Simulation summary

With r²SCAN+rVV10, we obtain for monoclinic P21/c Hf0.5Zr0.5O2 with 6.25% cation-site Al doping and 1.56% of O sites vacant for charge compensation (on a (111) polar-phase template at +1% epitaxial strain, in its own energetically favored orientation, one Hf15Zr15Al2O63 quasirandom configuration) (remark: the monoclinic phase is strongly distorted) an effective number of nearest neighbors of O of 3.1 and a mean bond length of oxygen atoms of 2.104 Å.

With r²SCAN+rVV10, we obtain for a surface Ir atom (bonded to O and 9 Ir, and to N of the adsorbate; 1.1 Å below the adsorbate-free surface's top heavy atom; one of 2 alike) beside adsorbed atomic N on Ir(111), with a quarter layer of O in fcc hollows (2×2) (coverage 0.98 per nm²) an Ir-O bond distance of 2.07 Å, a minimum Ir–Ir bond length of 2.61 Å, a longest Ir–Ir bond length of 2.89 Å and a d(Ir–N_ads) of 1.99 Å.

With DFT-r2SCAN, we obtain for an O atom (bonded to 1 In and 2 Ga; 3.02 Å from the defect) at an O vacancy (charge 0; the missing O was bonded to 2 In and 1 Ga; nearest metals In at 1.7 Å, In at 1.7 Å, Ga at 2.6 Å, Ga at 3.1 Å and Ga at 3.3 Å) in amorphous In-Ga oxide (In:Ga = 2:1) (remark: such values missed their lab check; a learned potential made the glass; it may ionize in a larger cell) a C_Q (e²qQ/h) of ¹⁷O of 5.21 MHz and an EFG asymmetry parameter η of 0.24.

With ωB97M-V//ωB97X-D3(BJ), we obtain for electron-impact cracking of SnBr2I gas to SnBrI⁺ + Br + 2e⁻ (remark: not checked against measurements) a 0 K thermochemical threshold energy of 10.51 eV.

With RPBE//r²SCAN+rVV10, we obtain for the etch step (*O)Si(OH)3 + H2O(g) → *OH + Si(OH)4(g) (H2O breaking the last Si-O back bond; once the site has reacted with 2 H2O) on amorphous SiO2 with a surface OH density of 4.1 nm⁻² (Si site, reactant r(Si-O) = 1.62, 1.63, 1.63, 1.63 Å, rupture of the 1.63 Å bond, A_cell = 1.45 nm²) (remark: not checked against measurements; one patch of a glass that a learned potential made; one site of one small amorphous model; the surface is metastable, as it has a lower form) a binding energy of the reactant to the surface (negative if bound) of -0.29 eV, a ΔE_rxn with reactants and products at infinite separation of 0.09 eV, a reaction energy ΔEr (free reactants to adsorbed products, desorption excluded) of 0.59 eV and a desorption energy E_des of the volatile product of -0.50 eV.

With binary-encounter-Bethe (BEB) theory on Hartree-Fock orbitals with an ωB97M-V threshold, we obtain for gaseous CoCl2(C2H4) (name: dichloro(ethylene)cobalt) (remark: not checked against measurements; Hartree-Fock's electronic state may differ from DFT's) a total electron impact ionisation cross-section at 10 eV of 0.0113 Å², a total electron impact ionisation cross-section at 12 eV of 0.240 Å², a total electron impact ionisation cross-section at 15 eV of 1.90 Å², a total electron impact ionisation cross-section at 20 eV of 4.91 Å², a total electron impact ionisation cross-section at 30 eV of 9.22 Å² and a total electron impact ionisation cross-section at 50 eV of 12.9 Å².

Calculations on the reaction Zr(C2H5)* + F* + Zn(C2H5)2(g) → Zr(C2H5)2* + ZnF(C2H5)(g) at a top Zr atom (originally bonded to already come out onto the surface, 6.4 Å from its site, and has 6 F) on m-ZrO2(-111) fluorinated to 18.0 F per nm² (rebuilt surface structure, A_cell = 1.33 nm²) with RPBE//r²SCAN+rVV10 (remark: not checked against measurements; includes a rearrangement of the surface; the surface has many rebuilt forms, and lower ones may exist; the surface is metastable, as it has a lower form) yield a reaction energy of the ligand's uptake of 0.38 eV.

With r²SCAN ΔSCF on r²SCAN+rVV10 geometries, we obtain for a surface O atom (bonded to 4 Mg, and to C of the adsorbate; 0.3 Å above the adsorbate-free surface's top heavy atom) beside intact adsorbed W(CO)6 on bare MgO(100) (coverage 0.71 per nm²) (remark: its lab check passed, but had no case like this) an O 1s binding energy (referenced to the vacuum level of the adsorbate-free surface, calibrated to one measured line) of 536.09 eV, an O 1s chemical shift referenced to the substrate's own O 1s line of 2.22 eV, an O 1s core-level shift excluding final-state screening, relative to the same line of the substrate of 2.49 eV and a relaxation contribution to the O 1s chemical shift with respect to the substrate peak of -0.27 eV.